First-principles data

Crystal	Case	Functional	Remark	Result
hydrogen-passivated silicon (111) surface	reaction SnCl4(g) + H* → SnCl3* + HCl(g) (exchange with a surface group; the two bonds swap partners) at a surface Si atom, in-plane supercell area of 1.15 nm²	HSE06-D3(BJ)//r2SCAN+rVV10	its k-points omit Γ, so the gap may be too wide	theoretical thin-slab band gap including surface states before the reaction 1.68 eV; energy of the slab's highest occupied state with respect to vacuum prior to reaction -5.24 eV; E_LUMO of the slab vs. vacuum (before the step) -3.56 eV
β-Si3N4(0001) with NH2 at 6.0 × 10¹⁴ cm⁻² and NH at 6.0 × 10¹⁴ cm⁻²	reaction N-SiH3* + N → N-SiH2* + NH (hydrogen abstraction by a radical; following N-H* + SiH3(NiPr2) → N-SiH3* + HNiPr2; the grafted Si is bonded to one NH of the surface), in-plane supercell area of 1.50 nm²	r2SCAN+rVV10	-	theoretical thin-slab band gap including surface states before the reaction 3.89 eV; theoretical energy gap of the thin slab including surface states at the reaction's saddle point 1.67 eV; theoretical E_LUMO − E_HOMO of the thin slab after the step (surface states counted, any volatile product removed) 2.13 eV
non-crystalline SiO2 carrying 4.1 Si-CH3 moieties per nm²	etch step (*O)3Si(CH3) + HF(g) + HF(g) → (*O)2SiF(CH3) + *OH + HF(g) (HF breaking the Si-O back bond, with a second HF as the proton's relay), initial d(Si-O) = 1.62, 1.64, 1.67 Å and d(Si-C) = 1.85 Å at the reacting Si, 1.62 Å bond broken, cell area 1.45 nm²	HSE06-D3(BJ)//r2SCAN+rVV10	may include the release of crowding strain; one patch of a glass that a learned potential made; one site of one small amorphous model	theoretical post-step slab gap (thin slab, incl. surface states, free of gaseous products) 6.53 eV; top of the slab's occupied states relative to vacuum at the end of the step, with any evolved gas removed -7.54 eV; slab LUMO energy vs. vacuum after reaction, with any gas-phase product removed -1.00 eV